Calculated properties

| formula | space group | case | functional | result |
|---|---|---|---|---|
| orthorhombic Mg₄Sn₃S₇ | #44 | - | r2SCAN+D3(BJ)-ATM | theoretical band-gap energy 0.36 eV |
| hexagonal Fe₃PbTe₂ | #194 | - | r2SCAN+rVV10 | magnetic moment per atom 1.37 μB/atom |
| rhombohedral PdCu₂In₂ | #166 | - | HSE06 | DOS near E_F (about ±0.2 eV) 0.229 states/eV per atom |
| tetragonal BaCaTi₂O₆ | #123 | - | HSE06 | theoretical minimum direct band gap 3.367 eV |
| BaSrYSbO6 | I-4 | - | DD-PBE0 | theoretical band-gap energy 6.33 eV |
| rhombohedral Rh₄Fe | #166 | under an applied pressure of 12 GPa | PET-OMat-S (machine-learned potential) | V/N 12.8 Å3/atom |
| cubic NaBaTiBiO₆ | #216 | lattice fixed to that of NaSrTiBiO₆ | DD-r2SCANH | theoretical band-gap energy 2.99 eV |
| trigonal Hf₃S₄SeTe | #156 | - | r2SCAN+D3(BJ) | V/N 23.9 Å3/atom |
| tetragonal Cu₂ScIn₅P₄S₄ | #121 | - | HSE06 | formation enthalpy -0.55 eV/atom |
| Mg4Pt2PdIn | R-3m | on the lattice of Mg4Pt2PdAg | HSE06 | DOS near E_F (about ±0.2 eV) 0.281 states/eV per atom |
| GeSi7 | P-4m2 | - | MS2 | theoretical band-gap energy 1.00 eV |
| hexagonal Zr₆FeGaSn | #174 | - | r²SCAN | length of lattice vector a 7.944 Å; c 3.393 Å; theoretical density 7.088 g/cm³; mean distance to the closest neighbouring atom 2.763 Å; shortest bond length from Sn to its first coordination sphere 3.041 Å; maximum distance from Sn to its first-shell neighbors 3.393 Å |